WC run on tetragonal FeMnTiV (space group P4mm), at a pressure of 2.5 GPa (remark: doubtful: the average over energy may be far from the value at the Fermi level itself, and can even change the other way) finished: density of electronic states g(E) within roughly 0.2 eV on either side of the Fermi level = 0.283 states/eV per atom
GGA-PBEsol run on tetragonal NbO4Ti (space group I-4m2) finished: volume per atom = 12.1 Å³/atom
EAM (force field) run on trigonal Al10TaW (space group P312) finished: incompressibility = 70 GPa
r²SCAN run on monoclinic Al2InN4Sc (space group P2/m) finished: a-axis length = 5.258 Å, unit-cell parameter b = 3.062 Å, c-axis lattice parameter = 5.333 Å, ρ_calc = 5.524 g/cm^3, mean nearest-neighbour (NN) spacing = 2.112 Å, ∠(a, c) of the conventional cell = 109.2 degrees